Computed values

Compound  Symmetry  Method  Result
C16H18BrNO4  P21  r2SCAN+rVV10  hole effective mass along the a axis 5.3 mₑ; hole effective mass along b 11 mₑ
TlSbF₄  P2₁/c  DFT-r2SCAN  effective mass of holes at 7° to the c-axis 2.1 mₑ; hole effective mass along b 2.4 mₑ; hole effective mass at 7 degrees from the direction perpendicular to the bc plane 6.8 mₑ